First-principles data

Within HSE06, Cr on Al's site in wurtzite AlN (P63mc) (charge 0, spin 3/2, about Cs symmetry, nucleus: Al with 4 N at 1.88 to 1.90 Å, 3.13 Å from the atom with the most spin, mean of 2 alike) (remark: the isotropic part lacks core polarization) is found to have an a$_{iso}$(²⁷Al) of 8.74 MHz and a ²⁷Al dipolar hyperfine coupling b (A$_{∥}$ = a$_{iso}$ + 2b) of 0.80 MHz. A Ca–Zr defect pair (Ca$_\text{Al}$–Zr$_\text{Al}$) in α-Al$_{2}$O$_{3}$ (charge +1, spin 1/2, about C1 symmetry, nucleus: Al with 6 O at 1.85 to 1.98 Å, 1.87 Å from the atom with the most spin) was studied in PBEsol on HSE06 geometries (remark: the isotropic part lacks core polarization), where its a$_{iso}$(²⁷Al) equals -9.62 MHz and its ²⁷Al dipolar hyperfine coupling b (A$_{∥}$ = a$_{iso}$ + 2b) equals 0.61 MHz.